compound & symmetry & method & result \\
\hline
Sn2TeS & R-3m & r²SCAN+rVV10 & imaginary part of the dielectric constant due to interband transitions at 3 eV 20; imaginary part of the dielectric constant due to interband transitions at 5 eV 4.3 \\
LaHfN2 & R-3m & r2SCAN & imaginary part of the dielectric constant due to interband transitions at 3 eV 2.7; imaginary part of the dielectric constant due to interband transitions at 5 eV 6.1 \\
Ga2Sn & I4/mmm & r2SCAN & imaginary part of the dielectric constant due to interband transitions at 0.5 eV 88; imaginary part of the dielectric constant due to interband transitions at 0.75 eV 58; imaginary part of the dielectric constant due to interband transitions at 1 eV 39; imaginary part of the dielectric constant due to interband transitions at 1.25 eV 37; imaginary part of the dielectric constant due to interband transitions at 1.5 eV 44; imaginary part of the dielectric constant due to interband transitions at 2 eV 18 \\
ZrAu2Zn & Pmmn & r2SCAN & imaginary part of the dielectric constant due to interband transitions at 3 eV 13; imaginary part of the dielectric constant due to interband transitions at 5 eV 10 \\
YbPt4Hg & F-43m & r2SCAN & imaginary part of the dielectric constant due to interband transitions at 3 eV 18; imaginary part of the dielectric constant due to interband transitions at 5 eV 7.1 \\
SrLaPt8B2 & P6/mmm & r2SCAN & imaginary part of the dielectric constant due to interband transitions at 3 eV 15; imaginary part of the dielectric constant due to interband transitions at 5 eV 6.0 \\
Sr2MgAu3As4 & P-4m2 & r2SCAN & imaginary part of the dielectric constant due to interband transitions at 0.5 eV 18; imaginary part of the dielectric constant due to interband transitions at 0.75 eV 13; imaginary part of the dielectric constant due to interband transitions at 1 eV 5.9; imaginary part of the dielectric constant due to interband transitions at 1.25 eV 7.1; imaginary part of the dielectric constant due to interband transitions at 1.5 eV 9.2; imaginary part of the dielectric constant due to interband transitions at 2 eV 12 \\
BaU4O10 & I4/mmm & r²SCAN+U & imaginary part of the dielectric constant due to interband transitions at 3 eV 1.4; imaginary part of the dielectric constant due to interband transitions at 5 eV 4.4 \\
BaZn2GaP & I4mm & r2SCAN & imaginary part of the dielectric constant due to interband transitions at 3 eV 16; imaginary part of the dielectric constant due to interband transitions at 5 eV 7.4 \\
Sc2AgAu & P4/mmm & r2SCAN & imaginary part of the dielectric constant due to interband transitions at 3 eV 7.7; imaginary part of the dielectric constant due to interband transitions at 5 eV 6.4 \\
Y2Ni2Zn15 & R-3m & r2SCAN & imaginary part of the dielectric constant due to interband transitions at 0.5 eV 120; imaginary part of the dielectric constant due to interband transitions at 0.75 eV 72; imaginary part of the dielectric constant due to interband transitions at 1 eV 42; imaginary part of the dielectric constant due to interband transitions at 1.25 eV 30; imaginary part of the dielectric constant due to interband transitions at 1.5 eV 24; imaginary part of the dielectric constant due to interband transitions at 2 eV 18 \\
CaScPt2Ga2 & P-3m1 & r2SCAN & imaginary part of the dielectric constant due to interband transitions at 3 eV 14; imaginary part of the dielectric constant due to interband transitions at 5 eV 7.4 \\
Pd2Zn3 & R-3m & r2SCAN & imaginary part of the dielectric constant due to interband transitions at 3 eV 7.1; imaginary part of the dielectric constant due to interband transitions at 5 eV 7.3 \\
V3C2 & P21/m & r2SCAN & imaginary part of the dielectric constant due to interband transitions at 0.5 eV 73; imaginary part of the dielectric constant due to interband transitions at 0.75 eV 41; imaginary part of the dielectric constant due to interband transitions at 1 eV 36; imaginary part of the dielectric constant due to interband transitions at 1.25 eV 32; imaginary part of the dielectric constant due to interband transitions at 1.5 eV 29; imaginary part of the dielectric constant due to interband transitions at 2 eV 24 \\
CaZrBi2 & R-3m & r²SCAN+rVV10 & imaginary part of the dielectric constant due to interband transitions at 3 eV 11; imaginary part of the dielectric constant due to interband transitions at 5 eV 9.9 \\
WMn4Ru & F-43m & r2SCAN & imaginary part of the dielectric constant due to interband transitions at 3 eV 26; imaginary part of the dielectric constant due to interband transitions at 5 eV 12 \\
Mo3AlB4 & Pmmm & r2SCAN & imaginary part of the dielectric constant due to interband transitions at 0.5 eV 27; imaginary part of the dielectric constant due to interband transitions at 0.75 eV 21; imaginary part of the dielectric constant due to interband transitions at 1 eV 19; imaginary part of the dielectric constant due to interband transitions at 1.25 eV 24; imaginary part of the dielectric constant due to interband transitions at 1.5 eV 24; imaginary part of the dielectric constant due to interband transitions at 2 eV 27 \\
MoNiRhPt & I-4m2 & r2SCAN & imaginary part of the dielectric constant due to interband transitions at 3 eV 26; imaginary part of the dielectric constant due to interband transitions at 5 eV 7.7 \\
TiNi9Si2 & P4/mmm & r2SCAN & imaginary part of the dielectric constant due to interband transitions at 0.5 eV 32; imaginary part of the dielectric constant due to interband transitions at 0.75 eV 49; imaginary part of the dielectric constant due to interband transitions at 1 eV 56; imaginary part of the dielectric constant due to interband transitions at 1.25 eV 55; imaginary part of the dielectric constant due to interband transitions at 1.5 eV 56; imaginary part of the dielectric constant due to interband transitions at 2 eV 29 \\
Ca3CuGa3Sn2 & P-62m & r2SCAN & imaginary part of the dielectric constant due to interband transitions at 0.5 eV 8.5; imaginary part of the dielectric constant due to interband transitions at 0.75 eV 27; imaginary part of the dielectric constant due to interband transitions at 1 eV 61; imaginary part of the dielectric constant due to interband transitions at 1.25 eV 40; imaginary part of the dielectric constant due to interband transitions at 1.5 eV 25; imaginary part of the dielectric constant due to interband transitions at 2 eV 29 \\
LaAuSb2 & I4/mmm & r²SCAN+rVV10 & imaginary part of the dielectric constant due to interband transitions at 3 eV 16; imaginary part of the dielectric constant due to interband transitions at 5 eV 6.8 \\
SrHf2Pt2 & I4/mmm & r2SCAN & imaginary part of the dielectric constant due to interband transitions at 0.5 eV 44; imaginary part of the dielectric constant due to interband transitions at 0.75 eV 39; imaginary part of the dielectric constant due to interband transitions at 1 eV 23; imaginary part of the dielectric constant due to interband transitions at 1.25 eV 19; imaginary part of the dielectric constant due to interband transitions at 1.5 eV 17; imaginary part of the dielectric constant due to interband transitions at 2 eV 9.6 \\
Sr3Ag3Au2 & Cmcm & r2SCAN & imaginary part of the dielectric constant due to interband transitions at 3 eV 4.7; imaginary part of the dielectric constant due to interband transitions at 5 eV 4.2 \\
Mo2Co3Si & P63/mmc & r2SCAN & imaginary part of the dielectric constant due to interband transitions at 0.5 eV 93; imaginary part of the dielectric constant due to interband transitions at 0.75 eV 56; imaginary part of the dielectric constant due to interband transitions at 1 eV 51; imaginary part of the dielectric constant due to interband transitions at 1.25 eV 46; imaginary part of the dielectric constant due to interband transitions at 1.5 eV 40; imaginary part of the dielectric constant due to interband transitions at 2 eV 35 \\